Simulation summary

InP (indium phosphide), Sc_{In}, charge 0 / DFT-r2SCAN / average Bader charge of 4 P atoms 2.5 Å from the defect center -1.04 e / average Bader charge of 11 In atoms 4.2 Å from the defect center 0.82 e
hexafluoroacetylacetone (enol) adsorbed on α-cristobalite SiO2(101) with 4.9 F per nm², coverage 0.61 per nm², intact / HSE06-D3//r2SCAN+rVV10 (remark: not checked against measurements) / adsorption energy (negative if bound) -0.45 eV